* Rb2PdH2 in I4/mmm, No. 139: sX-LDA electron effective mass m* 0.34 m_e
* YSc3In2N6 in P2/m, No. 10: GGA-PBEsol electron effective mass m* 0.26 m_e
* In7AlP8 in F-43m, No. 216: DFT-LDA electron effective mass m* 0.07 m_e
* BaRhO6I in P312, No. 149: GGA-PBEsol (remark: doubtful) electron effective mass m* 1.24 m_e
* Na2MgHfTe4 in P2/m, No. 10: r²SCAN (remark: doubtful) electron effective mass m* 0.40 m_e
* Hf2ZrSe4S2 in Cm, No. 8: vdW-DF2 electron effective mass m* 0.60 m_e
* Cs2NaInI4 in P2/m, No. 10: DFT-LDA electron effective mass m* 0.53 m_e
* RbCdInI6 in P312: GGA-PBEsol electron effective mass m* 0.53 m_e
* InGa5P6 in P31m, No. 157: DFT-LDA electron effective mass m* 0.13 m_e
* InAlTe2 in I4/mcm, No. 140: r²SCAN electron effective mass m* 0.40 m_e
* Li2SnGeS4 in I-42m, No. 121: r²SCAN electron effective mass m* 0.33 m_e
* CdMg3O4 in R-3m: PBEsol+U electron effective mass m* 0.33 m_e
* RbNaCdO2 in C2/m, No. 12: MVS electron effective mass m* 0.33 m_e
* RbGaPH in P6_3mc, No. 186: mBEEF electron effective mass m* 0.16 m_e
* Li2CaOS in P4/mmm, No. 123: DFT-LDA electron effective mass m* 0.41 m_e
* KHg2InSe4 in I222, No. 23: DFT-LDA (remark: doubtful: it relaxed to a cell whose proportions differ from the given one's by over 8%) electron effective mass m* 0.20 m_e
* CsBaHgSb in F-43m, No. 216: GGA-PBEsol electron effective mass m* 0.17 m_e
* SrZrP2O8 in P-3, No. 147: r²SCAN electron effective mass m* 0.85 m_e
* InGaAl4N6 in Cm, No. 8: GGA-PBEsol electron effective mass m* 0.25 m_e
* CaLa2ZrO6 in R3, No. 146: mBEEF (remark: doubtful) electron effective mass m* 5.71 m_e
* In3PO7 in R3m: r2SCAN+rVV10 electron effective mass m* 0.31 m_e
* NaBeAs in P4/nmm, No. 129: SCAN (remark: doubtful) electron effective mass m* 0.36 m_e
* BaSrBiInS5 in Cmc2_1, No. 36: r²SCAN electron effective mass m* 0.31 m_e
* Mg4ZnS2Te3 in Imm2, No. 44: r2SCAN+D4 electron effective mass m* 0.23 m_e
* MgCd3S2Se2 in R3m, No. 160: GGA-PBEsol electron effective mass m* 0.11 m_e
* CsRbHOI in Cm, No. 8: GGA-PBEsol electron effective mass m* 0.36 m_e
* Ag2AlGaS2Te2 in P1: GGA-PBEsol electron effective mass m* 0.12 m_e
* LiCuGa2Se4 in I-42m, No. 121: BEEF-vdW electron effective mass m* 0.11 m_e
* Cs3K3BrCl2I3 in Cm, No. 8: EV93 electron effective mass m* 0.42 m_e
* CsKLi2S2 in P4mm: r²SCAN electron effective mass m* 0.41 m_e
* Mg4STe3 in P3m1: GGA-PBEsol electron effective mass m* 0.22 m_e
* cadmium metastannate (CdSnO3) in P2_1/m, No. 11: r2SCAN-L electron effective mass m* 0.21 m_e